Computed values

At the the study of adsorption in BEEF-vdW (on RPBE's structures) level, the (111) facet of Ta4Ni2C (Fd-3m, cubic) shows a standard deviation of the hydrogen adsorption energy over the BEEF-vdW ensemble of 0.06 eV.